Computed values

compound	symmetry	system	theory	remark	result
Zr2Ta2WC5	C2/m	-	vdW-DF2	-	density of states within about 0.4 eV of the Fermi level 0.287 states/eV per atom
Sc4As3S	Cmmm	neutral V_S center, 32-atom supercell	HISS	-	density of states within about 0.4 eV of the Fermi level 0.223 states/eV per atom
TiPtO4	I4_1md	P_O center (next to 2 Pt and 1 Ti), sublattice concentration 1/24	GGA-PBEsol	doubtful: the moment doesn't fit the electron count, so bands are partly filled on this k-mesh	net spin moment of the cell 0.788 μB; largest spin moment on one atom 0.237 μB
NiAs-type cobalt monoantimonide	P6_3/mmc	-	r²SCAN	-	density of states within about 0.4 eV of the Fermi level 0.659 states/eV per atom
Au4Ag5	I4/mmm	(110) face, film 12.2 angstroms in thickness	WC	-	density of states within about 0.2 eV of the Fermi level 0.296 states/eV per atom
cadmium telluride	Pbca	(001) face, film 8.0 angstroms in thickness	r2SCAN+rVV10	-	surface energy 0.38 J/m²
SrNiCuZn	R3m	Li substituting for Zn, 1 in 8	GGA-PBEsol	-	substitution energy 0.85 eV
BaCuCrTe3	P21/m	(010) surface, 10.5 Å film	optB88-vdW	-	largest spin moment on one atom 3.484 μB